DFT results

The (100) facet of CaFeIrP$_{2}$ [I$\bar{4}$m2] (3.9 Å thick film) was studied in DFT-PBEsol (remark: doubtful: the cells may differ in a second way, such as a distortion that only some of them made, so their differences needn't come from the stated change), where its maximum site-projected spin moment equals 1.887 μB.
Within BLYP+U, the (110) facet of thortveitite-type manganese(II) diarsenate (5.2 Å thick film) (remark: not the ground state) is found to have a maximum site-projected spin moment of 4.617 μB.
LaCrP$_{2}$O$_{8}$ [P$\bar{3}$] was studied in PBEsol+SOC, where its maximum site-projected spin moment equals 2.770 μB and its largest magnitude of the atomic orbital moment μ$_{L}$ equals 0.034 μB.
Within r²SCAN+D3(BJ), LiSc$_{2}$RuO$_{6}$ [P2$_{1}$/c] (remark: not the ground state) is found to have a maximum site-projected spin moment of 1.743 μB.
The (010) surface of Ba2RuO2Se2 [C2/m] (10.0 Å film) was studied in DFT-PBEsol, where its maximum site-projected spin moment equals 1.209 μB.
CeSeCl [P4/nmm] was studied in DFT-HSE06, where its maximum site-projected spin moment equals 0.981 μB.
Within r²SCAN+D3(BJ), Ca$_{\mathrm{Na}}$ in CsNaPH [P3m1] (1 out of 9) (remark: doubtful: the result may have an error that comes from the set-up or the analysis) is found to have a maximum site-projected spin moment of 0.111 μB.
The (11$\bar{2}$0) facet of potassium hexafluoroiridate(V) [R$\bar{3}$m] (11.4 Å thick film) was studied in DFT-HSE06, where its maximum site-projected spin moment equals 1.112 μB.
Be3Mn4Si3O12Se [P-43n] was studied in LAK (remark: not the ground state), where its maximum site-projected spin moment equals 4.524 μB.
MgVO$_{3}$ [Cmcm] was studied in mBJ, where its maximum site-projected spin moment equals 0.937 μB.
CuPbF$_{6}$ [P$\bar{1}$] was studied in LDA+U, where its maximum site-projected spin moment equals 0.781 μB.
Within optB88-vdW, K$_{2}$Li$_{2}$RhO$_{4}$ [C2/m] is found to have a maximum site-projected spin moment of 0.573 μB.
Within DFT-r2SCAN, C$_{\mathrm{O}}$ (site 1 of 2) in zinc tantalate [P4$_{2}$/mnm] (doped with 4.17% carbon) (remark: doubtful: two programs disagree under PBEsol) is found to have a maximum site-projected spin moment of 1.020 μB.
Rb$_{4}$IrO$_{4}$ [I4/m] was studied in DFT-PBEsol (remark: not the ground state), where its maximum site-projected spin moment equals 1.285 μB.
Li$_{\mathrm{Cd}}$ in FrCdCl$_{3}$ [Pm$\bar{3}$m] (1 out of 8) was studied in SCAN+rVV10, where its maximum site-projected spin moment equals 0.040 μB.
Within DFT-HSE06, Cu2BiO4 [C2/c] is found to have a maximum site-projected spin moment of 0.647 μB.
Within DFT-r2SCAN, americium(III) oxychloride [P4/nmm] is found to have a maximum site-projected spin moment of 6.009 μB.
Y_Ba in Ba2LaRuO6 [No. 2] (substitution level 1/6) was studied in DFT-PBEsol (remark: not the ground state; doubtful: differences from other cells or methods may come from unequal k-meshes, smearings or other settings), where its maximum site-projected spin moment equals 1.519 μB.
Within DFT-PBEsol, the (10$\bar{1}$0) facet of Li$_{3}$CeSb$_{2}$ [P$\bar{3}$m1] (11.8 Å thick film) is found to have a maximum site-projected spin moment of 0.952 μB.
double perovskite barium holmium niobate was studied in r²SCAN-L, where its maximum site-projected spin moment equals 3.820 μB.
The (010) facet of Mg$_{2}$MnGaN$_{4}$ [Pmn2$_{1}$] (11.4 Å thick film) was studied in SCAN, where its maximum site-projected spin moment equals 1.793 μB.
Within LDA+U, NpOI [P4/nmm] is found to have a maximum site-projected spin moment of 3.386 μB.
Within vdW-DF2, an isolated sheet of Mg$_{2}$CoBr$_{6}$ [P$\bar{3}$1m] (1 ML) is found to have a maximum site-projected spin moment of 2.467 μB.
Within r²SCAN+rVV10, InMnF$_{3}$ [P$\bar{1}$] (remark: not the ground state) is found to have a maximum site-projected spin moment of 4.351 μB.